{"formula": "reaction GaF2(OH)⁺(g) → GaF2(g) + OH⁺(g)", "xc": "ωB97M-V//ωB97X-D3(BJ)", "remark": "not checked against measurements", "dissociation energy at 0 K [eV]": 5.28}
{"formula": "clean Ru(0001)", "case": "reaction [C6H15O3Si]* + Ru(chd)(CO)3 → [C6H15O3Si]Ru(chd)(CO)2* + CO (Ru(chd)(CO)3 = tricarbonyl(1,3-cyclohexadiene)ruthenium) at a full inhibitor layer of trimethoxy(propyl)silane (bound by Si(nPr)(OMe)3 → SiC6H15O3* + ½ H2; 1.9 per nm²), 1.57 nm² cell", "xc": "optB88-vdW//r²SCAN+rVV10", "remark": "not checked against measurements", "transition-state energy (relative to the separated reactants) [eV]": 1.10, "activation barrier (from the adsorbed state) [eV]": 1.94, "reaction energy (from the separated reactants to the adsorbed products) [eV]": 0.86, "reaction energy (from the separated reactants to the separated products) [eV]": 1.10}
{"formula": "gaseous [Mo(NMe2)4]2", "xc": "ωB97M-V//PBE0-D3(BJ)", "ground-state spin multiplicity": 1}
{"formula": "inward transport of atomic hydrogen at the Mo3Si (110) facet terminated by silicon", "case": "1.5 H atoms/nm², from its most stable site on the surface to that up to 2.15 Å deep, no tunneling", "xc": "BEEF-vdW + harmonic transition-state theory on rescaled rev-vdW-DF2 geometries and vibrations", "remark": "not checked against measurements", "log10 of the rate constant in s⁻¹ (200 °C)": 2.4, "log10 of the rate constant in s⁻¹ (300 °C)": 4.2, "log10 of the rate constant in s⁻¹ (400 °C)": 5.5}
{"formula": "amorphous InGaZnO4 cooled from the melt at 270 K/ps", "case": "O atom (bonded to 2 In and 2 Zn at 2.04 to 2.37 Å), defect-free, quenched sample 4", "xc": "r²SCAN", "remark": "such values missed their lab check; a learned potential made the glass", "quadrupole coupling C_Q of ¹⁷O [MHz]": 2.16, "field-gradient asymmetry η": 0.71}
{"formula": "TaN(001)/a-Al2O3/TaN(001) MIM structure with 4.8 added oxygen atoms per nm²", "case": "Ta atom (bonded to 1 O at 1.81 Å and 4 N at 2.10 to 2.25 Å; 0.5 Å outside the electrode's outer plane) in a stack", "xc": "PBEsol ΔSCF on r²SCAN geometries", "remark": "atoms' shifts narrowly missed their lab check; one small model of the interface; the stack has a lower, rebuilt form", "difference of the Ta 4f binding energy from that of gaseous TaF5 (the solid's counted from the Fermi level, and the gas's from the vacuum level) [eV]": -10.29, "core-level Ta 4f binding-energy shift (relative to the mean line inside the electrode) [eV]": 0.99, "initial-state part of the Ta 4f shift (relative to the mean line inside the electrode) [eV]": 0.83, "final-state (screening) part of the Ta 4f shift (relative to the mean line inside the electrode) [eV]": 0.16}
{"formula": "hydrolytic cleavage of the Si–H bond in Si(SiH3)2(OH)-H (a cluster representing silicon) in liquid water", "case": "3 further explicit waters, in pure water, associative path", "xc": "B3LYP-D4/C-PCM", "remark": "this method missed its lab check", "Gibbs energy rise at 25 °C (between the two points that set ωB97M-V's barrier) [kJ/mol]": 110.4}
{"formula": "RuAl(110) (clean surface)", "case": "O atom (bonded to Mo, and to Al and 2 Ru of the surface) of intact adsorbed MoOCl4, coverage 1.00 per nm²", "xc": "r²SCAN on r²SCAN+rVV10 geometries", "remark": "at best metastable, as a reacted form is lower", "Bader charge of O (ground state) [e]": -1.18, "Bader charge of O (with the core hole, counting its charge) [e]": -0.80, "adsorbate's gain of Bader electrons with the core hole (which overstates the charge transfer)": 0.75}
{"formula": "CF4 adsorbate on Mo(110)", "xc": "detailed balance with unit sticking on r²SCAN+rVV10//rev-vdW-DF2", "remark": "the same calculation in rev-vdW-DF2 missed its lab check on binding energies", "log10 of the desorption rate constant in s⁻¹ (200 °C)": 12.9, "log10 of the desorption rate constant in s⁻¹ (300 °C)": 13.1, "log10 of the desorption rate constant in s⁻¹ (400 °C)": 13.2}
{"formula": "hexagonal La2O3", "case": "interstitial N (N_i)", "xc": "DD-RSH-CAM", "remark": "a lower state may be missing; the guest may have taken a host atom's site; r2SCAN misplaces the host's 4f levels; the host's gap may be too wide; this method missed its lab check", "transition level above valence band (-1/-3) [eV]": 4.01, "transition level below conduction band (-1/-3) [eV]": 2.28}
{"formula": "aqueous conversion of [HfCl3(H2O)5]⁺ (dodecahedral, singlet) to [HfCl3(H2O)3]⁺ (octahedral, singlet)", "case": "balanced by liquid water", "xc": "ωB97M-V/SMD//B3LYP-D4 with no outer waters", "remark": "not checked against measurements", "standard Gibbs energy change at 25 °C [kJ/mol]": -6.4}
{"formula": "gas-phase reaction SiH3(Me-amd) → SiH2(Me-amd) + H", "case": "Me-amd: N,N'-dimethylacetamidinato", "xc": "a collision-limit estimate on PBE0-D3(BJ)", "remark": "not checked against measurements", "log10 of an upper bound on the high-pressure rate constant in s⁻¹ (200 °C)": -22.3, "log10 of an upper bound on the high-pressure rate constant in s⁻¹ (300 °C)": -15.4, "log10 of an upper bound on the high-pressure rate constant in s⁻¹ (400 °C)": -10.5}
{"formula": "AlN", "case": "Al-on-N antisite (AlN), charge +1, spin 3/2, about C3v symmetry, nucleus: Al with 4 N at 1.85 to 1.95 Å and 1 Al at 2.61 Å, 4.58 Å from the atom with the most spin, mean of 3 alike", "xc": "HSE06", "remark": "the isotropic part lacks core polarization", "isotropic ²⁷Al hyperfine coupling a [MHz]": 5.35, "axial ²⁷Al hyperfine coupling b (A∥ = a + 2b) [MHz]": 0.71}
{"formula": "a-InGaZnO (In:Ga:Zn = 1:3:2)", "case": "In atom (neighbours O at 2.03, 2.16, 2.28 and 2.40 Å; nearest metal Ga at 3.04 Å; 1.73 Å from the defect) with the most spin in its sphere at an O vacancy holding one H (charge 0; as H on metal; the missing O was bonded to 2 In and 1 Ga; nearest metals In at 1.7 Å, In at 2.0 Å, Ga at 2.2 Å, Zn at 3.4 Å and Zn at 3.5 Å)", "xc": "LAK on r²SCAN geometries", "remark": "a learned potential made the glass; this form is never the stable one in HSE06", "net s spin on the atom (in its PAW sphere) [electrons]": 0.156, "net p spin on the atom (in its PAW sphere) [electrons]": 0.097, "net d spin on the atom (in its PAW sphere) [electrons]": -0.001}
{"formula": "monoclinic HfO2", "sg": "No. 14", "case": "Mg substitutional on Hf (MgHf), net spin 1 μB at charge +1 and 0 μB at charge 0", "xc": "HSE06", "remark": "the same atoms are lower as another defect; from an extrapolated curve; such values missed their lab check", "relaxation energy (charge +1, from the geometry of charge 0) [eV]": 0.98, "Huang Rhys factor (charge +1, from the geometry of charge 0)": 25}
{"formula": "Si-terminated PtSi(011) slab with Ti substituted at one Si site 5.1 Å below the surface", "case": "axes b < a < c", "xc": "BEEF-vdW on rescaled rev-vdW-DF2 geometries", "remark": "the same calculation in rev-vdW-DF2 missed its lab check on pure metals", "substitution energy (Ti taken from solid Ti, Si returned to solid Si) [eV]": 0.31}
{"formula": "OH-terminated m-ZrO2(-111) (4.5 bridging OH nm⁻²)", "case": "surface Zr atom (bonded to 6 O, and to Cl of the adsorbate; 1.5 Å below the adsorbate-free surface's top heavy atom; one of 2 alike) beside the adsorbed product of the step O-H* + HfCl4 → O-HfCl3* + HCl, coverage 0.75 per nm²", "xc": "PBEsol ΔSCF on r²SCAN+rVV10 geometries", "remark": "its lab check passed, but had no case like this; the product may have lower forms; less sure for a transition metal in a compound", "core-level Zr 3d5/2 binding-energy shift (relative to the substrate's own line) [eV]": -0.14}
{"formula": "hydroxylated anatase TiO2(001), with 4.7 terminal OH per nm²", "case": "Si atom (in C6H19N2Si, which has no bond to the surface; bonded to 2 N and 2 C) of reacted SiMe2(NMe2)2 (turned into C6H19N2Si (with H from the slab, with no bond to the surface)), coverage 0.78 per nm²", "xc": "HSE06 ΔSCF on r²SCAN+rVV10 geometries", "remark": "not checked against measurements; the real surface's full reconstruction is left out; other products may be lower", "core-level Si 2p3/2 binding-energy shift (relative to Si bonded to 2 N and 2 C in gaseous SiMe2(NMe2)2) [eV]": 1.53}
{"formula": "electron-induced dipolar dissociation of gaseous HfCl3I into Cl⁻ and HfCl2I⁺", "xc": "PBE0-D3(BJ)//ωB97X-D3(BJ)", "remark": "not checked against measurements", "thermochemical threshold energy at 0 K [eV]": 9.23}
{"formula": "second intermediate in the aqueous cleavage of the Si-N bond of SiF3-N(SiH3)2 (a cluster model of silicon nitride) by HF with H3PO4", "case": "3 further explicit waters, etchant at 1 mol/L, its parts already together, associative path; at this point: adduct", "xc": "ωB97M-V/SMD//B3LYP-D4", "Si-N Wiberg bond order (bond to the leaving group)": 0.47, "intrinsic atomic orbital charge on the central Si [e]": 2.05, "intrinsic atomic orbital charge on the leaving N [e]": -1.11}
{"formula": "reaction Ni(CO)4* → Ni(CO)3* + CO* on Al/Ni-terminated NiAl(110) precovered with 6.4 CO per nm²", "case": "0.94 nm² cell", "xc": "optB88-vdW//rev-vdW-DF2", "remark": "the same calculation in rev-vdW-DF2 missed its lab check on clean surfaces' barriers; it binds differently on the clean surface", "energy of the transition state less that on the clean surface, both relative to the gas [eV]": 0.33}
{"formula": "Se-for-Zr substitution in a freestanding 1T-phase ZrSe2 monolayer", "xc": "HSE06", "remark": "depends on the cell's size; not checked against measurements", "formation energy when neutral (from solid Se and hcp Zr) [eV]": 5.64, "formation energy when neutral (Zr-rich) [eV]": 7.99, "formation energy when neutral (Se-rich) [eV]": 0.93}
{"formula": "free pair of neutral bromine and indium atoms", "case": "lowest electronic state found, spin-unrestricted", "xc": "scalar-relativistic r²SCAN", "net number of unpaired spins (0.8 Å apart)": 0.00, "net number of unpaired spins (0.9 Å apart)": 0.00, "net number of unpaired spins (1 Å apart)": 0.00, "net number of unpaired spins (1.1 Å apart)": 0.00, "net number of unpaired spins (1.2 Å apart)": 0.00, "net number of unpaired spins (1.3 Å apart)": 0.00}
{"formula": "elementary step CF2CO* + * → CF2* + CO* on Ir(211)", "xc": "RPBE//rev-vdW-DF2", "remark": "not checked against measurements", "reaction energy (each species adsorbed separately) [eV]": -2.33}